Calculated properties

With rev-vdW-DF2//r2SCAN+rVV10, we obtain for the reaction 1/2 O2(g) → O(surface) on niobium (110) surface, bare before adsorption, with 3.3 × 10¹⁴ O atoms/cm² adsorbed (0.92 nm² cell) (remark: r2SCAN+rVV10 missed its lab check) a mean reaction energy (from zero up to this coverage) of -4.98 eV and a mean reaction energy (from 1.1 per nm² up to this coverage) of -5.03 eV. With RPBE//r2SCAN+rVV10, we obtain for the reaction O(surface) + Br2(g) → 2 Br(surface) + 1/2 O2(g) on initially bare tetragonal SrTiO3(001), TiO2-ended, after replacing 2.5 O per nm² by 2 Br each (1.21 nm² cell) (remark: not checked against measurements; a rebuilt layer, which a real surface needn't reach) a mean reaction energy (from zero up to this coverage) of 0.02 eV. Calculations on the reaction H(surface) + 1/2 Cl2(g) → Cl(surface) + 1/2 H2(g) on diamond(100)-(2×1), with one H on each dimer atom, after replacing 1.0 H per nm² by Cl (1.01 nm² cell) with r2SCAN+rVV10 (remark: this method missed its lab check on metals) yield a mean reaction energy (from zero up to this coverage) of -0.39 eV. Calculations on the reaction OH(surface) + HCl(g) → Cl(surface) + H2O(g) on α-quartz SiO2(10-10) with 7.6 vicinal silanols per nm², after replacing 7.6 OH per nm² by Cl (1.31 nm² cell) with rev-vdW-DF2//r2SCAN+rVV10 (remark: not checked against measurements) yield a mean reaction energy (from zero up to this coverage) of 0.41 eV and a mean reaction energy (from 5.4 per nm² up to this coverage) of 0.38 eV. With r2SCAN+rVV10, we obtain for the reaction N(surface) + 3/2 Br2(g) → 3 Br(surface) + 1/2 N2(g) on β-Si3N4(10-10) (bare starting surface) after loss of 3.0 N/nm² and uptake of 3 Br per N lost (1.32 nm² cell) (remark: not checked against measurements; a rebuilt layer, which a real surface needn't reach; this coverage is unstable against its neighbours, or a lower structure was missed) a mean reaction energy (from zero up to this coverage) of -4.35 eV. With RPBE//r2SCAN+rVV10, we obtain for the reaction O(surface) + 2 HCl(g) → 2 Cl(surface) + H2O(g) on initially bare m-WO3(001) at an oxygen replacement density of 3.7 nm⁻², with 2 Cl taking the place of each O (1.08 nm² cell) (remark: not checked against measurements) a mean reaction energy (from zero up to this coverage) of 0.32 eV and a mean reaction energy (from 2.8 per nm² up to this coverage) of 0.10 eV. Calculations on the reaction 1/2 F2(g) → F(surface) on silver (100) surface, bare before adsorption, with 9.0 × 10¹⁴ F atoms/cm² adsorbed (1.33 nm² cell) with r2SCAN+rVV10 (remark: this method missed its lab check) yield a mean reaction energy (from zero up to this coverage) of -2.84 eV and a mean reaction energy (from 6.0 per nm² up to this coverage) of -2.55 eV. Calculations on the reaction Br(g) → Br(surface) on initially bare W(110), after adsorbing 4.7 Br per nm² (0.85 nm² cell) with rev-vdW-DF2//r2SCAN+rVV10 (remark: r2SCAN+rVV10 missed its lab check) yield a mean reaction energy (from zero up to this coverage) of -3.87 eV. With r2SCAN+rVV10, we obtain for the reaction OH(surface) + HBr(g) → Br(surface) + H2O(g) on rearranged form of amorphous Al2O3 with OH, after replacing 1.8 OH per nm² by Br (1.11 nm² cell) (remark: not checked against measurements; a rebuilt layer, which a real surface needn't reach; one patch of a glass that a learned potential made) a mean reaction energy (from 0.9 per nm² up to this coverage) of -0.03 eV. With RPBE//r2SCAN+rVV10, we obtain for the reaction H2S(g) → S(surface) + H2(g) on initially bare Mo(211), after adsorbing 6.2 S per nm² (0.97 nm² cell) (remark: r2SCAN+rVV10 missed its lab check; r2SCAN+rVV10's magnetism here may be an artefact) a mean reaction energy (from zero up to this coverage) of -2.20 eV. Calculations on the reaction O(surface) + Br2(g) → 2 Br(surface) + 1/2 O2(g) on initially clean bixbyite Y2O3(111) with 1.5 O atoms per nm² each replaced by 2 Br (1.94 nm² cell) with RPBE//r2SCAN+rVV10 (remark: not checked against measurements) yield a mean reaction energy (from zero up to this coverage) of -1.43 eV. With r2SCAN+rVV10, we obtain for the reaction HI(g) → I(surface) + 1/2 H2(g) on initially clean Si(111)-(2×2) adatom–rest-atom surface after adsorption of 7.8 I atoms per nm² (1.53 nm² cell) (remark: this method missed its lab check on metals; a rebuilt layer, which a real surface needn't reach) a mean reaction energy (from zero up to this coverage) of -1.65 eV. Calculations on the reaction 1/2 O2(g) → O(surface) on Ge(100)-(2×1)-H with H–Ge–Ge–H dimers, after uptake of 12.5 O per nm² (1.28 nm² cell) with HSE06//r2SCAN+rVV10 (remark: r2SCAN+rVV10 missed its lab check on metals; a rebuilt layer, which a real surface needn't reach) yield a mean reaction energy (from zero up to this coverage) of -2.62 eV and a mean reaction energy (from 6.2 per nm² up to this coverage) of -2.67 eV. With HSE06//r2SCAN+rVV10, we obtain for the reaction O(surface) + F2(g) → 2 F(surface) + 1/2 O2(g) on previously adsorbate-free (110) face of rutile-structure SnO2 in which 2 fluorine atoms take the place of each of 7.0 oxygen atoms per nm² (1.29 nm² cell) (remark: not checked against measurements; a rebuilt layer, which a real surface needn't reach; sensitive to the slab's thickness) a mean reaction energy (from zero up to this coverage) of -4.32 eV. Calculations on the reaction HCl(g) → Cl(surface) + 1/2 H2(g) on palladium (100) surface, bare before adsorption, with 3.3 × 10¹⁴ Cl atoms/cm² adsorbed (1.21 nm² cell) with RPBE//r2SCAN+rVV10 (remark: r2SCAN+rVV10 missed its lab check; its electronic state is in doubt; r2SCAN+rVV10's magnetism here may be an artefact) yield a mean reaction energy (from zero up to this coverage) of -0.60 eV. Calculations on the reaction HF(g) → F(surface) + 1/2 H2(g) on copper (100) surface, bare before adsorption, with 3.9 × 10¹⁴ F atoms/cm² adsorbed (1.01 nm² cell) with r2SCAN+rVV10 (remark: this method missed its lab check) yield a mean reaction energy (from zero up to this coverage) of -0.49 eV. Calculations on the reaction F(g) → F(surface) on HfN(100) slab, initially bare, with F surface coverage of 9.8 atoms per square nanometre (0.81 nm² cell) with RPBE//r2SCAN+rVV10 (remark: not checked against measurements; a rebuilt layer, which a real surface needn't reach; r2SCAN+rVV10's magnetism here may be an artefact) yield a mean reaction energy (from zero up to this coverage) of -5.67 eV. With r2SCAN+rVV10, we obtain for the reaction HCl(g) → HCl(surface, split or whole) on initially bare Cu2O(111), after adsorbing 7.3 HCl per nm² (1.24 nm² cell) (remark: not checked against measurements; a rebuilt layer, which a real surface needn't reach) a mean reaction energy (from zero up to this coverage) of -1.56 eV and a mean reaction energy (from 4.8 per nm² up to this coverage) of -1.03 eV. Calculations on the reaction HF(g) → HF(surface, split or whole) on rearranged form of fluorinated hexagonal La2O3(0001), with F, after adsorbing 1.7 HF per nm² (1.20 nm² cell) with r2SCAN+rVV10 (remark: not checked against measurements; a rebuilt layer, which a real surface needn't reach) yield a mean reaction energy (from zero up to this coverage) of -1.39 eV and a mean reaction energy (from 0.8 per nm² up to this coverage) of -1.44 eV. With r2SCAN+rVV10, we obtain for the reaction H(g) → H(surface) on ruthenium (10-10) surface, bare before adsorption, with 13.1 × 10¹⁴ H atoms/cm² adsorbed (0.92 nm² cell) (remark: this method missed its lab check; r2SCAN+rVV10's magnetism here may be an artefact) a mean reaction energy (from zero up to this coverage) of -2.95 eV. With RPBE//r2SCAN+rVV10, we obtain for the reaction 1/2 O2(g) → O(surface) on 4H-SiC(000-1) surface with every top C atom bearing one H, once 6.1 O/nm² have been adsorbed (0.98 nm² cell) (remark: r2SCAN+rVV10 missed its lab check on metals; a rebuilt layer, which a real surface needn't reach; on the hexagonally stacked one of this polytype's two terraces; this coverage is unstable against its neighbours, or a lower structure was missed) a mean reaction energy (from zero up to this coverage) of -2.01 eV and a mean reaction energy (from 2.0 per nm² up to this coverage) of -2.17 eV. Calculations on the reaction O(g) → O(surface) on GaAs(110) slab, initially bare, with O surface coverage of 17.7 atoms per square nanometre (1.35 nm² cell) with HSE06//r2SCAN+rVV10 (remark: r2SCAN+rVV10 missed its lab check on metals; a rebuilt layer, which a real surface needn't reach) yield a mean reaction energy (from zero up to this coverage) of -4.97 eV. With r2SCAN+rVV10, we obtain for the reaction O(surface) + F2(g) → 2 F(surface) + 1/2 O2(g) on fluorinated monoclinic HfO2(001), with 7.6 bridging F per nm², after replacing 2.8 O per nm² by 2 F each (1.05 nm² cell) (remark: not checked against measurements; a rebuilt layer, which a real surface needn't reach; the starting surface has a lower form) a mean reaction energy (from zero up to this coverage) of -5.04 eV. Calculations on the reaction O(g) → O(surface) on InP(110) slab, initially bare, with O surface coverage of 12.2 atoms per square nanometre (1.47 nm² cell) with HSE06//r2SCAN+rVV10 (remark: r2SCAN+rVV10 missed its lab check on metals; a rebuilt layer, which a real surface needn't reach) yield a mean reaction energy (from zero up to this coverage) of -5.66 eV. Calculations on the reaction H(g) → H(surface) on ZrN(100) slab, initially bare, with H surface coverage of 28.6 atoms per square nanometre (0.84 nm² cell) with RPBE//r2SCAN+rVV10 (remark: not checked against measurements; a rebuilt layer, which a real surface needn't reach) yield a mean reaction energy (from zero up to this coverage) of -2.20 eV. With rev-vdW-DF2//r2SCAN+rVV10, we obtain for the reaction H2O(g) → O(surface) + H2(g) on originally adsorbate-free NiSi(010) (space group setting Pnma, shortest cell edge b) after an uptake of 28.3 O atoms/nm² (1.13 nm² cell) (remark: not checked against measurements; a rebuilt layer, which a real surface needn't reach; r2SCAN+rVV10's magnetism here may be an artefact; the starting surface has a lower form) a mean reaction energy (from zero up to this coverage) of -1.37 eV. Calculations on the reaction O(g) → O(surface) on rhodium (111) surface, bare before adsorption, with 4.0 × 10¹⁴ O atoms/cm² adsorbed (0.75 nm² cell) with RPBE//r2SCAN+rVV10 (remark: r2SCAN+rVV10 missed its lab check; r2SCAN+rVV10's magnetism here may be an artefact) yield a mean reaction energy (from zero up to this coverage) of -4.60 eV. With RPBE//r2SCAN+rVV10, we obtain for the reaction HF(g) → HF(surface, split or whole) on GaN(0001), with NH2 on three in four of the top Ga atoms and NH3 on the rest, after adsorbing 1.9 HF per nm² (1.05 nm² cell) (remark: not checked against measurements; the polar slab has an unscreened field) a mean reaction energy (from zero up to this coverage) of -1.44 eV and a mean reaction energy (from 1.0 per nm² up to this coverage) of -1.33 eV. With rev-vdW-DF2//r2SCAN+rVV10, we obtain for the reaction O(surface) + 2 HF(g) → 2 F(surface) + H2O(g) on fluorinated anatase TiO2(001), with 4.7 terminal F per nm², after replacing 3.1 O per nm² by 2 F each (1.28 nm² cell) (remark: not checked against measurements; a rebuilt layer, which a real surface needn't reach) a mean reaction energy (from zero up to this coverage) of -1.24 eV and a mean reaction energy (from 2.3 per nm² up to this coverage) of -1.24 eV. With r2SCAN+rVV10, we obtain for the reaction N(surface) + O2(g) → 2 O(surface) + 1/2 N2(g) on initially bare cubic TaN(100), after replacing 5.2 N per nm² by 2 O each (0.77 nm² cell) (remark: not checked against measurements; a rebuilt layer, which a real surface needn't reach; the slab may be too thin; the starting surface has a lower form) a mean reaction energy (from zero up to this coverage) of -7.41 eV. Calculations on the reaction O(surface) + 2 HF(g) → 2 F(surface) + H2O(g) on fluorinated monoclinic ZrO2(001), with 7.5 bridging F per nm², after replacing 2.8 O per nm² by 2 F each (1.07 nm² cell) with HSE06//r2SCAN+rVV10 (remark: not checked against measurements; a rebuilt layer, which a real surface needn't reach) yield a mean reaction energy (from zero up to this coverage) of -1.51 eV and a mean reaction energy (from 1.9 per nm² up to this coverage) of -1.41 eV. Calculations on the reaction Cl(g) → Cl(surface) on gold (100) surface, bare before adsorption, with 0.7 × 10¹⁴ Cl atoms/cm² adsorbed (1.34 nm² cell) with rev-vdW-DF2//r2SCAN+rVV10 (remark: r2SCAN+rVV10 missed its lab check) yield a mean reaction energy (from zero up to this coverage) of -2.72 eV.